BaAg2S2 (I41/amd, tetragonal) by r2SCAN+rVV10 shifted to the HSE06 gap → refractive index at long wavelengths 2.33, electronic permittivity 5.43, refractive index at 589 nm 2.47, birefringence at long wavelengths 0.049, birefringence at 589 nm 0.041, Abbe number 12
C6H18I4N2Pb (P21/c) by r2SCAN shifted to the HSE06 gap + spin-orbit coupling → refractive index at long wavelengths 2.04, electronic permittivity 4.16, refractive index at 589 nm 2.25, birefringence at long wavelengths 0.067, birefringence at 589 nm 0.160, onset of direct absorption at 1 per μm 2.05 eV